Ni3Fe (I4/mmm, no. 139) was studied in BLYP (remark: doubtful: it includes the strain energy of another functional's geometry), where its energy relative to the Pm-3m phase equals 13.27 meV/atom.